PBEsol predicts that Al5GaN6 (space group P3m1) has a G_VRH of 116.6 GPa, a VRH Young's modulus of 292.7 GPa, an elastic constant C11 of 372.8 GPa, an elastic constant C12 of 135.2 GPa and an elastic constant C13 of 103.8 GPa.